α-cristobalite SiO2(101) with 4.9 Q³ silanols/nm², surface O atom (bonded to H, and to S of the adsorbate; accepting an H bond from O, donating an H bond to O; 0.5 Å above the adsorbate-free surface's top heavy atom) beside reacted atomic S (turned into HOS (with OH from the slab, on Si)), coverage 0.61 × 10¹⁴ cm⁻²; r2SCAN ΔSCF on r2SCAN+rVV10 geometries (remark: its lab check passed, but had no case like this; other products may be lower); E_B(O 1s) (adsorbate-free surface E_vac = 0, calibrated to one experimental line): 538.66 eV; E_B(O 1s) − E_B(substrate O 1s): 0.69 eV; O 1s XPS shift due to initial-state effects, measured from the substrate's own peak: 0.82 eV; final-state (screening) contribution to the O 1s binding energy shift from the substrate line: -0.13 eV
fluorinated α-Al2O3(1-102), with 8.2 terminal F and 8.2 bridging F per nm², surface O atom (bonded to 4 Al; 2.4 Å below the surface's top heavy atom; one of 10 alike); PBEsol ΔSCF on r2SCAN+rVV10 geometries (remark: its lab check passed, but had no case like this; the surface is metastable, as it has a lower form); O 1s BE (vs. E_vac, one-point calibration to experiment): 541.19 eV; E_B(O 1s) − E_B(substrate O 1s): 0.21 eV